With r²SCAN, we obtain for CdTe (space group F-43m) (in tension along [100], other stresses relaxed) a separation of the cadmium–tellurium neighbours most extended by the load at 0% applied tensile strain of 2.838 Å, a separation of the cadmium–tellurium neighbours most extended by the load at 1% applied tensile strain of 2.840 Å, a separation of the cadmium–tellurium neighbours most extended by the load at 2.5% applied tensile strain of 2.843 Å, a separation of the cadmium–tellurium neighbours most extended by the load at 5% applied tensile strain of 2.850 Å, a separation of the cadmium–tellurium neighbours most extended by the load at 7.5% applied tensile strain of 2.858 Å and a separation of the cadmium–tellurium neighbours most extended by the load at 10% applied tensile strain of 2.868 Å.